Simulation summary

When KBaVS$_4$ (P2$_1$/m, #11) is calculated with r²SCAN+rVV10, the potassium 3p occupation number per atom is 6.0, the occupied K 3p band centre relative to the VBM is -12.79 eV, the barium 5p occupation number per atom is 6.0, the occupied Ba 5p band centre relative to the VBM is -11.85 eV, the vanadium 3d occupation number per atom is 3.7 and the occupied V 3d band centre relative to the VBM is -2.30 eV.

We ran r2SCAN on PdPtAu$_2$ (R3m, #160) and found that its palladium 4d occupation number per atom is 9.4, its occupied Pd 4d band center relative to the Fermi level is -2.10 eV, its platinum 5d occupation number per atom is 9.0, its occupied Pt 5d band center relative to the Fermi level is -2.69 eV, its gold 5d occupation number per atom is 9.7 and its occupied Au 5d band center relative to the Fermi level is -4.08 eV.